Computed values

* loss of I⁻ from GeCl$_{2}$I on gas-phase electron attachment to leave neutral GeCl$_{2}$: B2GP-PLYP-D3(BJ)//ωB97X-D3(BJ) (remark: not checked against measurements) thermodynamic threshold (T = 0 K) -2.08 eV